transition-state theory on optB88-vdW//r²SCAN+rVV10 (no better than guessing on published processes) gives the initial uptake of bis(tert-butylimido)bis(dimethylamido)molybdenum after the inhibitor pyridine (100 Pa; a layer with a one-molecule gap in each cell wherever it stays) on bare TiN(100) versus amorphous SiO2 with 4.1 OH per nm² (precursor at 10 Pa) (remark: r2SCAN+rVV10 missed its lab check on sticking probabilities; first steps on ideal surfaces, not a film's selectivity; one patch of a glass that a learned potential made; the limits are for a further step that takes 1 s or no time; the slab has a lower form; this approach missed its lab check on selectivity; uptake on SiO2 may be too high; uptake on TiN(100) is rough) a lower-bound log₁₀ uptake-rate ratio, TiN(100)/SiO2, at 150 °C of -25.8, a lower-bound log₁₀ uptake-rate ratio, TiN(100)/SiO2, at 250 °C of -25.3, a lower-bound log₁₀ uptake-rate ratio, TiN(100)/SiO2, at 350 °C of -24.9, a log10(r_TiN(100)/r_SiO2) upper bound (150 °C) of -15.7, a log10(r_TiN(100)/r_SiO2) upper bound (250 °C) of -14.9 and a log10(r_TiN(100)/r_SiO2) upper bound (350 °C) of -14.3.